Calculated properties

r²SCAN+rVV10 predicts that Gd4SiCl6 (space group Pbam) has a states at the Fermi level per eV per atom of its element (Gd 5d) of 0.52, a states at the Fermi level per eV per atom of its element (Gd 4f) of 0.054, a states at the Fermi level per eV per atom of its element (Si 3p) of 0.048 and a states at the Fermi level per eV per atom of its element (Cl 3p) of 0.027.